First-principles data

1. NiCoSi4 (space group C2/m): DFT-PBE density of states N(E) averaged over approximately E_F ± 0.4 eV 0.183 states/eV per atom
2. VNbO4 (space group I4_1md), (110)-oriented surface, t_film = 9.4 Å: DFT-PBEsol work function φ 5.27 eV
3. fcc Cu, (110)-oriented surface, t_film = 3.8 Å: DFT-PBEsol mean nearest-neighbour distance 2.436 Å, geometric slab thickness excluding atomic radii 2.404 Å, smallest interatomic separation 2.404 Å
4. GeSi3C3Sn (space group P3m1): DFT-PBEsol cell length a 3.349 Å, lattice parameter c 11.43 Å
5. ZnMgO2 (space group P3m1): SevenNet-0 (machine-learned potential) elastic constant C44 43.11 GPa, Voigt-Reuss-Hill Poisson ratio ν_VRH 0.341, aggregate compressional wave velocity V_P 6.668 km/s, aggregate shear-wave velocity V_S 3.276 km/s, Θ_D (elastic) 474.3 K
6. Fe4N (space group Pm-3m), O substituting for N, 25% O: DFT-r2SCAN density of states N(E) averaged over approximately E_F ± 0.4 eV 0.685 states/eV per atom, spin polarization near E_F -79.26 %, total spin moment per cell 43.21 μ_B, maximum atom-resolved spin moment 3.038 μ_B
7. Ti2ZrHfO8 (space group Pm), neutral Zr antisite on the Ti site (Zr_{Ti}) (site 1 of 2), periodic cell with 24 atoms: WC calculated largest spacing between adjacent energy levels near the Fermi level 3.485 eV, calculated occupied-unoccupied gap 3.485 eV
8. Te5Se (space group P2), (100)-oriented surface, t_film = 17.4 Å: PBEsol+D3(BJ) calculated bandgap 0.37 eV
9. Zr2SnBaO6 (space group Pmm2), Au at the Sn position (Au_{Sn}), substituted fraction x = 1/4: AM05 total spin moment per cell 0.998 μ_B, maximum atom-resolved spin moment 0.238 μ_B
10. HfTiO4 (space group P21): DFT-HSE06 calculated bandgap 4.02 eV [observed: HfTiO4 (orthorhombic, Pbcn): optical gap 3.42 eV (nanostructure, nanocrystalline sputtered film, allowed indirect transition, optical transmission)]
11. ε-FeSi, (001)-oriented surface, t_film = 6.6 Å: DFT-PBEsol (remark: doubtful) mean nearest-neighbour distance 2.279 Å, geometric slab thickness excluding atomic radii 5.133 Å, smallest interatomic separation 2.266 Å
12. Ti2LaNaO6 (space group I-42m), Nb at the Ti position (Nb_{Ti}), 25% Nb doping: DFT-r2SCAN (remark: doubtful) total spin moment per cell 0.250 μ_B, maximum atom-resolved spin moment 0.064 μ_B
13. SnGeSi4N8 (space group Pm), neutral missing N atom (v_{N}) (site 7 of 8), periodic cell with 28 atoms: DFT (LDA) (remark: doubtful: the moment doesn't fit the electron count, so bands are partly filled on this k-mesh) total spin moment per cell 0.500 μ_B, maximum atom-resolved spin moment 0.183 μ_B
14. Nb6TaN7 (space group P-6m2): WC (remark: doubtful: it includes the strain energy of another functional's geometry) formation energy from the elements -1.33 eV/atom
15. Si-I, (001)-oriented surface, 12.3-Å-thick slab passivated with hydrogen: DFT-PBE slab thickness between the outermost non-H nuclei 10.89 Å, smallest separation between two non-hydrogen atoms 2.356 Å
16. cubic ZnTe, (110)-oriented surface, t_film = 4.4 Å: DFT-PBEsol electron affinity χ 2.99 eV [observed: ZnTe (F-43m): electron affinity 3.5 eV (300 K)]
17. FeRu (space group Pm-3m): vdW-DF-cx density of states N(E) averaged over approximately E_F ± 0.2 eV 1.427 states/eV per atom, average Fermi velocity 3.642 10⁵ m/s, spin polarization near E_F -16.60 %, maximum atom-resolved spin moment 2.469 μ_B
18. MgS, (001) film, about 10 Å thick, with Sr for the outermost Mg: DFT-PBEsol (remark: doubtful) separation of the outermost nuclei along the surface normal 8.717 Å
19. Ga3AsSb2 (space group P3m1), neutral As antisite on the Ga site (As_{Ga}) (next to 3 As and 1 Sb), relative to the pure elements, supercell of 24 atoms: optB88-vdW (remark: doubtful: it includes the strain energy of another functional's geometry) E_f 1.53 eV
20. TaRhO4 (space group I4_1md), (110)-oriented surface, t_film = 4.7 Å: DFT-r2SCAN mean nearest-neighbour distance 1.912 Å, geometric slab thickness excluding atomic radii 4.336 Å, smallest interatomic separation 1.825 Å
21. FeMnCaAs2 (space group I-4m2), (100)-oriented surface, t_film = 3.8 Å: DFT (LDA) density of states N(E) averaged over approximately E_F ± 0.2 eV 0.744 states/eV per atom, spin polarization near E_F -53.38 %, maximum atom-resolved spin moment 3.106 μ_B
22. Ge7Si5 (space group P3m1), Bi at the Si position (Bi_{Si}) (site 4 of 5), substituted fraction x = 1/15: LAK calculated largest spacing between adjacent energy levels near the Fermi level 0.368 eV, calculated occupied-unoccupied gap 0.000 eV
23. Pd3Ni2Co2Fe (space group Pm): DFT-PBEsol average nearest-neighbor distance around Ni (CN = 12) 2.587 Å, average nearest-neighbor distance around Pd (CN = 12) 2.608 Å
24. Ge3Br2I4 (space group P-3m1), neutral missing I atom (v_{I}) (site 1 of 2), relative to the pure elements, supercell of 36 atoms: MACE-MPA-0 (machine-learned potential) (remark: doubtful: it includes the strain energy of another functional's geometry) E_f 1.80 eV
25. WTi9Ge6 (space group Amm2): DFT-r2SCAN density of states N(E) averaged over approximately E_F ± 0.4 eV 0.723 states/eV per atom
26. 4H-SiC (space group P6_3mc), neutral F interstitial (F_{i}), supercell size: 32 atoms, chemical potential limit: C-rich: revPBE+D3(BJ) (remark: doubtful: it includes the strain energy of another functional's geometry) E_f 2.25 eV
27. BiSbTe3 (space group R3m), atomically thin sheet, N = 2 layers: MACE-MPA-0+D3(BJ) (machine-learned potential) cleavage energy 0.50 J m-2
28. SnNiAu (space group I4/mmm), (001)-oriented surface, t_film = 18.8 Å: DFT-PBEsol γ_surf 0.81 J m-2
29. Ga2Se2S (space group P1), As at the Se position (As_{Se}) (site 1 of 4), 8.33% As doping: DFT-PBE (remark: doubtful: the moment doesn't fit the electron count, so bands are partly filled on this k-mesh) calculated largest spacing between adjacent energy levels near the Fermi level 1.085 eV, calculated occupied-unoccupied gap 0.000 eV
30. tetragonal WSi2 (space group I4/mmm), (110)-oriented surface, t_film = 11.4 Å: DFT-PBE mean nearest-neighbour distance 2.550 Å, geometric slab thickness excluding atomic radii 9.222 Å, smallest interatomic separation 2.511 Å
31. wurtzite SiGe (space group P6_3mc), As at the Ge position (As_{Ge}), substituted fraction x = 1/18: DFT-PBEsol ΔE_sub 0.50 eV
32. zinc-blende InAs (space group F-43m), neutral As interstitial, 32-atom cell, As-rich: vdW-DF-C09 (remark: doubtful: it includes the strain energy of another functional's geometry) E_f 2.84 eV